First-principles data

## diamond-cubic Ge (space group Fd-3m)
WC results
DOS within ~0.2 eV of EF: 0.021 states/eV per atom

## Nb3Sn2V (space group Amm2)
optB88-vdW results
DOS within ~0.2 eV of EF: 0.543 states/eV per atom

## AuGaTe2 (space group P1)
vdW-DF-cx results
DOS within ~0.2 eV of EF: 0.204 states/eV per atom
average Fermi velocity: 3.134 10⁵ m/s

## BIn3N2P2 (space group P-4m2), under biaxial strain of +1.5% in the (001) plane
TM results
DOS within ~0.2 eV of EF: 0.104 states/eV per atom
elastic strain energy: 3.081 meV atom⁻¹
average in-plane stress (tensile positive): 2.126 GPa